First-principles data

formula	space group	system	functional	calculated minimum direct band gap [eV]	lab value
ZrO2	P42/nmc	-3.6% biaxial strain in the (001) plane	GW (G₀W₀@PBE)	5.980	ZrO2 (tetragonal, P42/nmc): smallest direct gap = 5.87 eV (film, nanostructure, 5 nm layers in Al2O3 nanolaminate, Al2O3 absorption subtracted, optical transmission and reflection)
TlBiTeSe	C2/m	-	DFT-HSE06	0.701	-